Within SevenNet-0 (machine-learned potential), Lu5YO9 in P31m, #157 is found to have an E_form of -3.62 eV per atom.
Mg3ZnZr4Rh4 in I4mm was studied in r2SCAN+rVV10, where its E_form equals -0.54 eV per atom.
CaSn2 in P-3m1 was studied in SG4, where its E_form equals -0.47 eV per atom.
Within r2SCAN, NaIn2I3 in Immm is found to have an E_form of -0.94 eV per atom.
Within r2SCAN, Ca3FeNb2O9 in P-3m1, #164 is found to have an E_form of -2.86 eV per atom.
NbV2SiC4 in P3m1, #156 was studied in r2SCAN, where its E_form equals -0.04 eV per atom.
Within SCAN, Sc2PtAg in P4/mmm is found to have an E_form of -0.97 eV per atom.
Within PBEsol, LuLaN2 in R-3m, #166 is found to have an E_form of -1.57 eV per atom.
Within r2SCAN, AgScSe2 in I-42d, #122 is found to have an E_form of -1.15 eV per atom.
Within PET-OMAD-S+D3(BJ) (machine-learned potential), InGaTe2 in Cm, #8 (remark: doubtful: it relaxed to a cell whose proportions differ from the given one's by over 8%) is found to have an E_form of -0.24 eV per atom.
SrMgAg2In2 in P-3m1, #164 was studied in PET-MAD-S 1.6 (machine-learned potential), where its E_form equals -0.33 eV per atom.
Within r2SCAN+D4, BaAlSb2O8 in P-3m1, #164 is found to have an E_form of -1.85 eV per atom.
Within PBEsol, B1 BeTe is found to have an E_form of 0.09 eV per atom.
Ru2CoAl3 in P-3m1, #164 was studied in PBEsol, where its E_form equals -0.63 eV per atom.
Within HSE06, Sn2ZrSiO6 in R3, #146 (remark: doubtful: it includes the strain energy of another functional's geometry) is found to have an E_form of -2.29 eV per atom.
Within MS-B86bl, Al2Te3 in I4_1md, #109 is found to have an E_form of -0.48 eV per atom. Experimentally, Al2Te3 (phase not stated) has a formation enthalpy of -78 kcal/mol (298 K, combustion microbomb calorimetry).
Within PBEsol, HfAuAl in P63/mmc is found to have an E_form of -0.57 eV per atom.
Within PBEsol, RaAu2Br6 in Immm, #71 is found to have an E_form of -0.92 eV per atom.
GeBiSe3 in P-31m, #162 was studied in SCAN+rVV10, where its E_form equals -0.30 eV per atom.
Ta2S5 in C2/m was studied in LDA (remark: doubtful: it includes the strain energy of another functional's geometry), where its E_form equals -0.72 eV per atom.
Within SOGGA, Ca6Mg2C in Fm-3m, #225 is found to have an E_form of 0.03 eV per atom.
Within HSE06, Si4Ge3Sn in Pm, #6 is found to have an E_form of 0.08 eV per atom.
Ru3Zn in P-6m2, #187 was studied in RPA@PBEsol (remark: doubtful: it includes the strain energy of another functional's geometry), where its E_form equals -0.02 eV per atom.
Ag2Al2STeSe2 in C2, #5 was studied in PET-OMAD-S (machine-learned potential), where its E_form equals -0.53 eV per atom.
Within SevenNet-0 (machine-learned potential), Fe2AlGe in Fm-3m, #225 is found to have an E_form of -0.29 eV per atom.
NaLaHfSnO6 in R3, #146 was studied in RPA@r2SCAN (remark: doubtful: it includes the strain energy of another functional's geometry), where its E_form equals -2.94 eV per atom.
Sn2Ge4SiC in Fmm2, #42 was studied in PBEsol, where its E_form equals 0.31 eV per atom.
Within BEEF-vdW, ZrTe4 in P4/mcc, #124 is found to have an E_form of -0.54 eV per atom.
Within rSCAN, Ta2ZrWC2 in P3m1 is found to have an E_form of -0.57 eV per atom.
RuZnGaAl in F-43m, #216 was studied in PBEsol, where its E_form equals -0.10 eV per atom.
WNi2Au in P4/mmm, #123 was studied in PBEsol, where its E_form equals 0.00 eV per atom.
Within HSE06, In4SnSb in P4mm, #99 is found to have an E_form of 0.05 eV per atom.